DFT results

With GGA-PBEsol, we obtain for interstitial He (He$_{\mathrm{i}}$) diffusion in Ta (elemental tantalum) (Im$\bar{3}$m) (path: the lowest for long-range travel) (remark: this method missed its lab check) a lowest principal value of the elastic dipole difference, saddle point minus orientation-averaged ground state (positive = expansive) of -0.2 eV, an intermediate principal component of the activation elastic dipole, saddle point minus orientation-averaged ground state (positive if it expands the crystal) of 0.5 eV and a largest principal value of the saddle-point elastic dipole tensor relative to the orientationally averaged ground-state dipole tensor (positive for lattice expansion) of 1.2 eV.
Calculations on a surface O atom (bonded to 2 H and Hf; donating an H bond to O; 0.2 Å above the adsorbate-free surface's top heavy atom) beside intact adsorbed Cr(CO)6 on surface-hydroxylated m-HfO$_{2}$($\bar{1}$11) (2.3 OH_t and 2.3 OH_br per nm²) (adsorbed at an areal density of 0.76/nm²) with r2SCAN ΔSCF on r2SCAN+rVV10 geometries (remark: its lab check passed, but had no case like this; a bond of the surface opens) yield a binding energy E$_{b}$ of the oxygen 1s level with respect to the vacuum level of the surface without adsorbates (calibrated to one measured line) of 539.53 eV, an O 1s binding energy shift relative to the substrate peak of 4.32 eV, an initial-state contribution to the O 1s core-level shift relative to the substrate peak of 2.29 eV and a relaxation contribution to the O 1s chemical shift with respect to the substrate peak of 2.03 eV.
With r2SCAN+rVV10, we obtain for the reaction BH3(g) → BH2* + H* (dissociative adsorption; BH2 goes to the Ge atom and H to the Si atom) at the two atoms of one dimer (bare Si and bare Ge) on clean, fully strained Si$_{0.5}$Ge$_{0.5}$(001)-2×1, lattice-matched in plane to Si (strain −2.0%) (2.36 nm² simulation cell) (remark: this method missed its lab check on barriers; one random arrangement of the alloy; other bonds change too) a reverse reaction barrier of 0.19 eV.
With ωB97M-V//ωB97X-D3(BJ), we obtain for the gas-phase oxidative addition Rh(EtCp)(CO) + H2O → RhH(EtCp)(OH)(CO) (remark: this method missed its lab check on activation energies) an activation enthalpy ΔH‡ at 298 K for the singlet pathway from isolated reactants of 17.8 kJ/mol.
Calculations on interstitial H next to a vacancy of V in VSi2 (P6222) with PBEsol + defect scattering theory (remark: not checked against measurements; only the initial slope, as a whole at.% may add far less) yield a Δρ$_{0}$,avg/c in the dilute limit of 60.6 μΩ cm per at.%.
Calculations on the Mo((CH$_{3}$)$_{3}$CN)2(N(CH$_{3}$)$_{2}$)2* → Mo((CH$_{3}$)$_{3}$CN)2(N(CH$_{3}$)$_{2}$)* + N(CH$_{3}$)$_{2}$* step on Mo(321) with a preadsorbed CH$_{3}$ layer of 5.4 nm⁻² (periodic surface cell of 1.67 square nanometres) with harmonic transition-state theory on RPBE//rev-vdW-DF2 (remark: the barrier may be far too high, as the path may not begin at the reactant's lowest pose; the saddle has no imaginary mode on a rigid slab; the layer rearranges into a higher form than its reference, and a lower one may exist; the search may have missed a lower arrangement of the layer; may be too fast, as any rise to the separated fragments isn't counted) yield a log10 of the unblocked reaction probability per gas-surface encounter at 300 °C (no blocking by the layer) of -56.2.
Calculations on the homogeneous gas reaction in which TiF$_{4}$ and SiCl(CH$_{3}$)$_{3}$ swap ligands to yield TiClF$_{3}$ and SiF(CH$_{3}$)$_{3}$ with ωB97M-V//ωB97X-D3(BJ) yield an Eckart κ(T) for the highest transition state at T = 100 °C of 1, an Eckart κ(T) for the highest transition state at T = 200 °C of 1, an Eckart κ(T) for the highest transition state at T = 300 °C of 1 and an Eckart κ(T) for the highest transition state at T = 400 °C of 1.
With PBEsol on HSE06 geometries, we obtain for the Mg–Mg complex (Mg$_{\mathrm{B}}$–Mg$_{\mathrm{B}}$) in BN (boron nitride) (F$\bar{4}$3m) (defect charge -1, electron spin 1/2, point symmetry close to C_2v) a total net spin on boron atoms of 0.02 electrons, a total net spin on magnesium atoms of 0.03 electrons and a total net spin on nitrogen atoms of 0.95 electrons.
With PBEsol on HSE06 geometries, we obtain for the Mg–Zn complex (Mg$_{\mathrm{Al}}$–Zn$_{\mathrm{Al}}$) in wurtzite aluminium nitride (charge 0, spin 1, about Cs symmetry, nucleus: Zn with 4 N at 1.93 to 2.13 Å, part of the defect, 2.06 Å from the atom with the most spin) a ⁶⁷Zn quadrupolar coupling constant C$_{Q}$ of -31.4 MHz and a Voronoi spin population of the atom of 0.114 electrons.
With ωB97X-D3(BJ), we obtain for the gas-phase oxidative addition MoBr4 + CH3CH2I → Mo(C2H5)Br4I a Hirshfeld charge of the molybdenum atom in the product of 0.53 e.
With PBEsol ΔSCF on r2SCAN+rVV10 geometries, we obtain for a C atom (in C5H15N2O3Sn; bonded to 3 H and N; one of 4 alike) of the adsorbed product of the step O-SnMe(NMe2)2* + O3 → O-Sn(NMe2)2(OOOMe)* (earlier: SnMe(NMe2)3 binds at O-H and loses NMe2 as HNMe2) on OH-terminated α-cristobalite SiO$_{2}$(101) bearing 4.9 single Si–OH groups per square nanometer (adsorbed at an areal density of 0.61/nm²) (remark: its lab check passed, but had no case like this; the product may have lower forms) a binding energy E$_{b}$ of the carbon 1s level with respect to the vacuum level of the surface without adsorbates (calibrated to one measured line) of 291.36 eV.
Calculations on a Zn-on-Ga substitution in α-gallium sesquioxide (R$\bar{3}$c) (q = +1, spin state 2S = 2) with r2SCAN meta-GGA (remark: sensitive to a small gap between the defect's levels) yield an on-site force constant of Zn along the softest direction of 11.4 eV/Å², an intermediate principal value of the onsite force-constant tensor Φ$_{ii}$ of the zinc atom of 14.6 eV/Å² and a Zn self-force constant along the stiffest principal axis of 14.6 eV/Å².
Calculations on the reaction Al(CH3)3* → Al(CH3)2* + CH3* on Al-terminated γ-TiAl(110) precovered with 4.4 N(CH3)2 per nm² (periodic surface cell of 1.37 square nanometres) with harmonic transition-state theory on rev-vdW-DF2 (remark: this method missed its lab check on clean surfaces' barriers; an adsorbed state may be short-lived; it may split as it lands; the saddle has no imaginary mode on a rigid slab; the layer rearranges into a higher form than its reference, and a lower one may exist) yield a log10 of the forward rate constant in s⁻¹ at 200 °C of -5.8, a log10 of the forward rate constant in s⁻¹ at 300 °C of -3.2 and a log10 of the forward rate constant in s⁻¹ at 400 °C of -1.3.
Calculations on perovskite CaTiO3 with 1 K for Ca and 1 Ta for Ti in 8 formula units (one quasi-random cell, stress-free, space group P1, pseudocubic axes a ≤ b ≤ c) with GGA-PBEsol (remark: the same calculation in r2SCAN+rVV10 missed its lab check; the perovskite cell's tilts and polarity may come from its cation order; the cell is polar, so this may be a frozen ferroelectric's response) yield an a-axis soft-mode frequency of 68 cm⁻¹, a soft-mode frequency along the b axis of 84 cm⁻¹, a soft-mode frequency along the c axis of 192 cm⁻¹, a soft-mode fraction of the ionic dielectric constant along a of 0.51, a b-axis soft-mode contribution normalized to the b-axis ionic dielectric constant of 0.14 and a relative contribution of the soft mode to the lattice dielectric constant along c of 0.11.
With r2SCAN + T-matrix and Boltzmann transport, we obtain for interstitial As in 4H-SiC (P63mc) (4H polytype, charge +5, no free-carrier scattering, 1e20 defects/cm³, averaged over directions) (remark: this method missed its lab check on dopants that give free carriers; the defect's scattering is probably a little low) a decrease in the lattice contribution to the thermal conductivity at 300 K of 61 % and an additional thermal resistivity at 300 K of 3.7 m K/kW.
With ωB97X-D3(BJ), we obtain for the insertion channel of the gas-phase SiHCl + HfI$_{4}$ reaction leading to Hf(SiHClI)I$_{3}$ (remark: the bond is only partly broken in the product) a Δ$_{r}$S(298 K, 1 bar) of -150.0 J/(mol K) and a reaction zero-point energy change ΔE$_{ZPE}$ of 8.8 kJ/mol.
With r2SCAN + T-matrix and Boltzmann transport, we obtain for a vanadium-on-Zn substitution in ZnInGaO$_{4}$ (IGZO) (R3m) (ordered model, q = +3, n$_{def}$ = 1×10²⁰ cm⁻³, without phonon-carrier scattering) (remark: this method missed its lab check on dopants that give free carriers; the real, disordered material conducts heat much less well) a mean inverse phonon lifetime at 1.5 THz from the defect mass difference alone of 0.027 ns⁻¹.
With r2SCAN meta-GGA, we obtain for an In atom (neighbours O at 2.10, 2.11, 2.22, 2.35, 2.40, 2.45 and 2.62 Å; nearest metal Ga at 3.13 Å) in amorphous multicomponent oxide with In, Ga and Zn cations in a mole ratio of 3:2:1 (defect-free, melt-quenched sample 4) (remark: not checked against measurements; a learned potential made the glass) an In 1s binding energy shift in the initial-state approximation, relative to the In mean in the pristine film of 0.26 eV.
With r2SCAN+rVV10, we obtain for a free-standing (011) film of 8 cation layers cut from polar orthorhombic (Pca21) Hf0.5Zr0.5O2 (polar axis c, Hf and Zr in alternate planes, at -3% biaxial strain, with 1 × (OH⁻ added on the positive face and H⁺ added on the negative face) per 35 Å² cell) (remark: not checked against measurements; it may have no barrier to the lower form; sensitive to the arrangement of H; only metastable; the k-mesh can miss a band edge) a depth of the conduction band minimum below the vacuum level of the positive polar face of 3.13 eV.
Calculations on gaseous Ga2(C4H11OSi)2(CH2SiMe3)4 in the saturated vapor over solid Ga2(C4H11OSi)2(CH2SiMe3)4 (C4H11OSi has SMILES C[Si](C)(C)C[O-], CH2SiMe3 has SMILES C[Si](C)(C)[CH2-]) (molecular crystal, SG P$\bar{1}$, 2 f.u./primitive cell) with rev-vdW-DF2 (remark: this method missed its lab check on differences between like compounds; melting and decomposition are ignored; this method overstates metal-organics' vapor pressures, on average over tenfold; this functional's sublimation energies depend on the pseudopotentials) yield a mol. frac. at temp. where VP is 1 Torr of 0.96.
With r2SCAN+rVV10, we obtain for the band of the symmetric C-H stretch of CH3 bonded to N (one mode per cell) at the reacting site after the step SiMe3(NMe2) → SiMe3* + NMe2* on bare InAs(110) (1.6 nm² cell) (remark: not checked against measurements; the product may have lower forms) an integrated IR absorption intensity per cell, polarised along the surface normal of 0.0 km/mol.
With DFT-LDA, we obtain for the 8-formula-unit PbTiO$_{3}$ perovskite supercell with 4 Zr substituted for Ti (single SQS cell, no applied stress, space group Cc, pseudocubic a ≤ b ≤ c, one domain, 0 K, clamped lattice) (remark: the same calculation in r2SCAN+rVV10 missed its lab check; the cell is polar, so this may be a frozen ferroelectric's response) a mean static relative permittivity of 97.2, a static κ along the a axis of 124, an ε$_{b}$(0) of 83.9 and a c-axis static κ of 83.9.
With detailed balance with unit sticking on rev-vdW-DF2, we obtain for SiI3OCH(CH3)2 adsorbed on Si/Ti-terminated Ti5Si3(0001) (remark: this method missed its lab check on binding energies; the program warned about an electronic state; an adsorbate has partly split) a log10 of the rate constant for desorption in s⁻¹ at 200 °C of -16.0, a log10 of the rate constant for desorption in s⁻¹ at 300 °C of -9.9 and a log10 of the rate constant for desorption in s⁻¹ at 400 °C of -5.8.
Calculations on Al1 C1 Ti2 (P6$_{3}$/mmc) (MAX phase, tensile loading along [10$\bar{1}$0] under uniaxial-stress conditions) with r2SCAN meta-GGA yield an initial modulus of elasticity of 303 GPa.
With optB88-vdW//rev-vdW-DF2, we obtain for the reaction Ru(cymene)(tmm)* → Ru(cyclo[C(C(CH3)2)CHCHC(CH3)CHCH])(tmm)* + H* on Ru(0001) precovered with 5.0 O per nm² (1.59 nm² cell, cymene: p-cymene, tmm: trimethylenemethane) (remark: the same calculation in rev-vdW-DF2 missed its lab check on clean surfaces' barriers; any barrier to entering the layer is left out) a transition-state energy referenced to the vapour-phase reactant of -0.86 eV.
Calculations on Pd at the coincidence boundary between Mo (110) and TiN (001) (on the most open Mo position, 1 solute per 0.84 nm², 12:10 surface-cell ratio, 26.2° in-plane rotation, TiN under -1.9% and -4.1% strain) with r2SCAN meta-GGA (remark: not checked against measurements; an idealized interface, with no sites tried inside the TiN) yield an E$_{seg}$ vs. substitutional solute in bulk Mo (E$_{seg}$ < 0: segregation favored) of -1.09 eV.
With transition-state theory on r2SCAN+rVV10, we obtain for the etch step (*Si)3SiBr + HCl(g) → (*Si)2SiBrCl + *SiH (HCl breaking the Si-Si back bond) on slab of Si(111) whose top-layer atoms are each capped with one H (lateral cell size: 1.15 nm²) (remark: this method missed its lab check on barriers; a higher saddle may lie on the way; a lower path may exist; other bonds change too) a log10 of the rate of passage through the TS in s⁻¹ per free site from the gas-phase reactant at 1 Torr and 25 °C of -29.6, a log10 of the rate of passage through the TS in s⁻¹ per free site from the gas-phase reactant at 1 Torr and 250 °C of -15.7, a log10 of the rate of passage through the TS in s⁻¹ per free site from the gas-phase reactant at 1 Torr and 600 °C of -8.2, a log10 k (k in s⁻¹, reaction from the adsorbed state, 25 °C) of -23.3 and a log10 k (k in s⁻¹, reaction from the adsorbed state, 250 °C) of -8.4.
Calculations on a Zn atom (bonded to 5 O at 1.96 to 2.13 Å) in a-InZnO (In:Zn = 1:3) (defect-free, melt-quenched sample 7) with r2SCAN meta-GGA (remark: such values missed their lab check; a learned potential made the glass; the sign means little, as η is near 1) yield a ⁶⁷Zn C_Q of 10.3 MHz and an asymmetry parameter of the nuclear quadrupole interaction of 0.90.
Calculations on Nb on Zr's site next to Sr on Zr's site in monoclinic ZrO2 (P21/c) (in its lowest form at each charge) with HSE06 hybrid DFT (remark: the pair may not be bound; the supercell may bias an open shell's anisotropy; it may have changed its form; not checked against measurements) yield a CTL (-2/-3) referenced to the valence band edge, -2% in-plane biaxial strain on (001) of 5.097 eV.
With ωB97M-V/SMD//B3LYP-D4, we obtain for the first transition state in the aqueous cleavage of the Ge-N bond of GeF3-NH2 (a cluster model of the oxidised surface of a nitride of Ge) by HF with H3O⁺ (3 further explicit waters, etchant at 1 mol/L, its parts already together, associative path; at this point: Ge-F forms and H transfer) a Wiberg bond index (WBI) for the Ge-N bond to the departing group of 0.89, an IAO atomic charge at the Ge centre of 1.94 e and an IAO atomic charge on the departing N atom of -0.93 e.
With r2SCAN with HSE06 band edges, we obtain for a Nb-on-Mg substitution in ordered Mg$_{0.25}$Zn$_{0.75}$Se (P$\bar{4}$3m) (ordered alloy) a highest stable charge state of 3 e and a minimum stable charge state of 0.00 e.
Calculations on the CF$_{4}$/In$_{0.5}$Ga$_{0.5}$As(110) adsorption system with a bare substrate (molecular adsorption, coverage 0.69 nm⁻²) with HSE06-D3//r2SCAN+rVV10 (remark: the same calculation in r2SCAN+rVV10 missed its lab check; the alloy is an ordered stand-in) yield an adsorbate binding energy E$_{b}$ (more negative = stronger binding) of -0.18 eV.